Simulation summary

Task: estimate the r²SCAN+rVV10 result for a surface O atom (bonded to 2 H and Ga; donating an H bond to O; 0.2 Å below the adsorbate-free surface's top heavy atom) beside reacted HCOOH (split into CHO2 (on Ga) and H (on O)) on hydroxylated β-Ga$_2$O$_3$(010) surface with 5.8 terminal and 5.8 bridging OH groups per nm² (0.73 nm⁻² coverage) (remark: other products may be lower).
Answer: shortest O–H bond 0.97 Å, maximum O–H bond length 1.06 Å, O-Ga bond distance 1.97 Å and H-to-acceptor separation in the H bond donated to oxygen 1.45 Å